First-principles data

formula	system	method	remark	number of broken back bonds in the cell
initially bare m-HfO₂(1̄11) after substitution of 6.9 O/nm² by 2 F per O removed	1.31 nm² cell	r2SCAN+rVV10	-	0.0
α-quartz SiO2(0001) with 9.7 geminal silanols per nm², after adsorbing 5.6 HF per nm²	1.44 nm² cell	r2SCAN+rVV10	-	0.0
monolayer H-terminated Si(110) (one H per top Si atom) after adsorbing 0.8 HCl molecules per nm²	1.25 nm² cell	r2SCAN+rVV10	a rebuilt layer, which a real surface needn't reach	1
AlN(10-10), with one OH on each top Al and one H on each top N, after adsorbing 1.1 HF per nm²	0.93 nm² cell	r2SCAN+rVV10	a rebuilt layer, which a real surface needn't reach; the starting surface has a lower form	6
initially clean anatase TiO₂(101) after adsorption of 0.9 HCl/nm²	1.16 nm² cell	r2SCAN+rVV10	-	0.0
initially bare TiN(100), after adsorbing 2.8 Cl per nm²	0.71 nm² cell	r2SCAN+rVV10	-	0.0
Cl adsorbed on clean Cu(110), coverage 2.8 nm⁻²	0.72 nm² cell	r2SCAN+rVV10	-	0.0
OH-terminated amorphous Al₂O₃ (restructured, HF uptake of 7.2 molecules nm⁻²)	1.11 nm² cell	r2SCAN+rVV10	a rebuilt layer, which a real surface needn't reach; one patch of a glass that a learned potential made	7
initially bare Si0.5Ge0.5(100), with buckled dimers (p(2×2)), after adsorbing 6.5 HCl per nm²	1.23 nm² cell	r2SCAN+rVV10	a rebuilt layer, which a real surface needn't reach; one random arrangement of the alloy	7
N adsorbed on clean Al(111), coverage 1.2 nm⁻²	0.83 nm² cell	r2SCAN+rVV10	a rebuilt layer, which a real surface needn't reach	2
initially bare wurtzite ZnO(10-10), after replacing 6.0 O per nm² by 2 Cl each	1.34 nm² cell	r2SCAN+rVV10	-	0.0
HBr/β-Ga₂O₃(010) (reconstructed, initially bare, HBr coverage 2.9 nm⁻²)	1.37 nm² cell	r2SCAN+rVV10	-	0.0
Br adsorbed on clean Mo(110), coverage 4.8 nm⁻²	0.84 nm² cell	r2SCAN+rVV10	-	0.0